First-principles data

Within r2SCAN on HSE06 geometries, a nearest-neighbor Y_{Al}–Li_{Al} pair in w-AlN (charge -1, spin 1/2, about Cs symmetry, nucleus: Al with 4 N at 1.84 to 1.91 Å, 1.84 Å from the atom with the most spin, mean of 2 alike) is found to have a ²⁷Al CQ of 4.77 MHz and a local spin population from Voronoi analysis of -0.003 electrons.